DFT results

With PET-OMat-S (machine-learned potential), we obtain for Nb3CN2 (space group C2/m) a lowest optical phonon frequency at Γ (imaginary shown as negative) of 104.6 cm^-1. Calculations on Ca substituting for La in KLaTi2O6 (space group Amm2) (1 in 4) with LDA yield an a-axis lattice constant of 7.715 Å, a cell parameter along the b axis of 5.447 Å, a unit cell dimension c of 5.447 Å, an average bond length at the dopant site (12 nearest neighbors) of 2.667 Å and a relative variation of the volume per atom of -0.422 %. Calculations on the (10-11) surface of Au<sub>4</sub>Al (space group #166) (5.1 Å slab) with PBEsol yield a vacuum work function of 4.86 eV. With LAK, we obtain for InAl<sub>5</sub>As<sub>6</sub> (space group #164) an electronic density of states near the Fermi level (within about 0.4 eV) of 0.228 states/eV per atom. Calculations on the (001) surface of TiGeO4 (space group P-421m) (17.6 Å film) with PBEsol yield a mean nearest-neighbour (NN) spacing of 1.873 Å, a separation of the film's two opposite outermost atomic planes of 16.19 Å and a min. internuclear distance of 1.820 Å. With PBEsol, we obtain for a neutral Na vacancy (VNa) (6-fold site) in Na<sub>3</sub>AlGeSe (space group #9) (24-atom supercell) an average outward relaxation of the first-neighbor shell around the defect of 0.043 Å and a maximum change in position of a host atom of 0.442 Å. With HSE06, we obtain for CuPt-ordered InP<sub>0.5</sub>As<sub>0.5</sub> a calculated VBM–CBM gap of 0.81 eV. Calculations on the (11-20) surface of CdZn<sub>4</sub>Se<sub>3</sub>Te<sub>2</sub> (space group #160) (6.2 Å slab) with optB88-vdW (remark: doubtful: it includes the strain energy of another functional's geometry) yield a surface energy σ of 0.44 J/m².